First-principles data

Crystal & Space group & Case & Functional & Remark & Result & lab value \\
\hline
tetragonal PdTa & P4/nmm & - & PBEsol & without LO-TO splitting & maximum zone-center phonon frequency (no LO-TO splitting) 196 cm^-1 & - \\
HfNi2Si2 & I4/mmm & at 10 GPa & SCAN & - & mean density of states in a window of roughly ±0.2 eV centred on E$_{F}$ 0.504 states/eV per atom & - \\
CuAl2-type diiron boride & - & - & PBEsol+SOC & - & net magnetic moment μ 1.22 μB/atom & saturation moment per atom 1.27 μB (extrapolated to 0 K) \\
InGa2Al3Se3S3 & P31m & - & TASK & - & hole effective mass (harmonic mean over directions) 0.725 m0 & - \\
AlW4 & I4/m & - & HSE06 & - & lowest optical phonon frequency at Γ (imaginary shown as negative) 155.0 cm^-1 & - \\
tetragonal VZrC & I$\bar{4}$2d & - & r2SCAN & - & cell volume per atom 14.0 Å^3/atom & - \\
rhombohedral Ga$_{4}$Cu$_{2}$Sc & R$\bar{3}$m & - & PBEsol & - & mean density of states in a window of roughly ±0.2 eV centred on E$_{F}$ 0.278 states/eV per atom; G$_{VRH}$ 43.10 GPa; Young's modulus (Voigt–Reuss–Hill average) 113.1 GPa; elastic constant C$_{11}$ 175.3 GPa; elastic constant C$_{12}$ 62.51 GPa; elastic constant C$_{13}$ 71.39 GPa & - \\
tetragonal Pd$_{2}$PtMg & P4/mmm & +2% biaxial strain in the (001) plane & LDA & - & cell volume per atom 14.7 Å^3/atom & - \\